Computed values

We ran r2SCAN on W3Ti2N6 (#193) and found that its density is 10.70 g/cm³, its energy above competing phases is -21 meV/atom, its cohesive energy is 6.71 eV/atom and its states at Fermi level is 0.11 per eV per atom.